| formula | method | calculated Eg [eV] | observed |
|---|---|---|---|
| cubic Lu₂O₃ | r²SCAN | 4.03 | band gap = 5.8 eV (cubic) |